Formula & Space group & Theory & Remark & Mixing energy relative to Sc$_{3}$InN$_{4}$ and Al$_{3}$InN$_{4}$ in the Pmmm structure [meV per atom] \\
\hline
orthorhombic ScAl$_{2}$InN$_{4}$ & Pmmm & MACE-MPA-0+D3(BJ) (machine-learned potential) & doubtful: the cell and its end members may not have kept one structure & 113.1 \\